{"formula": "Bi2GeTe4", "sg": "R-3m", "xc": "r2SCAN meta-GGA", "EPC constant λ at a p-type doping level of 0.05 holes/atom (r2SCAN)": 0.46, "r2SCAN ωln for hole doping of 0.05 per atom [meV]": 7.1, "r2SCAN superconducting transition temperature from anisotropic theory with 0.05 holes per atom [K]": 0.7, "r2SCAN-calculated critical temperature for superconductivity at a hole doping level of 0.05 per atom [K]": 0.6}
{"formula": "hexagonal boron nitride", "xc": "r2SCAN meta-GGA", "EPC constant λ at a p-type doping level of 0.05 holes/atom (r2SCAN)": 0.16, "r2SCAN ωln for hole doping of 0.05 per atom [meV]": 38.1, "r2SCAN superconducting transition temperature from anisotropic theory with 0.05 holes per atom [K]": 0.0, "r2SCAN-calculated critical temperature for superconductivity at a hole doping level of 0.05 per atom [K]": 0.0}
{"formula": "CdInGeAsSeCl2", "sg": "P-3m1", "xc": "r2SCAN meta-GGA", "EPC constant λ at a p-type doping level of 0.05 holes/atom (r2SCAN)": 0.77, "r2SCAN ωln for hole doping of 0.05 per atom [meV]": 8.7, "r2SCAN superconducting transition temperature from anisotropic theory with 0.05 holes per atom [K]": 4.1, "r2SCAN-calculated critical temperature for superconductivity at a hole doping level of 0.05 per atom [K]": 4.2}